Calculated properties

We ran DFT (PBEsol) on orthorhombic niobium boride Nb₃B₄ (No. 71) and found that its heat of formation is -0.85 eV atom⁻¹.
When rhombohedral ordered CGe₀.₄Si₀.₆ (No. 160) is calculated with MS1 (remark: doubtful: it includes the strain energy of another functional's geometry), the heat of formation is 0.62 eV atom⁻¹.
When WMoNi2 (Pm) is calculated with rSCAN (remark: doubtful: it includes the strain energy of another functional's geometry), the heat of formation is 0.02 eV atom⁻¹.
When hexagonal calcium molybdenum nitride CaMoN₂ (No. 194) is calculated with r2SCAN meta-GGA, the heat of formation is -1.08 eV atom⁻¹.
When cubic intermetallic CaAu₅ (No. 216) is calculated with HSE06 hybrid DFT, the heat of formation is -0.41 eV atom⁻¹.
When orthorhombic intermetallic PtRhCu₂ (No. 65) is calculated with OFR2, the heat of formation is 0.03 eV atom⁻¹.
We ran HSE06 hybrid DFT on rhombohedral intermetallic Ti₂V₃Cr (No. 166) and found that its heat of formation is 0.18 eV atom⁻¹.
We ran MS-PBEl on rhombohedral yttrium scandium nitride YSc₂N (No. 166) and found that its heat of formation is -0.82 eV atom⁻¹.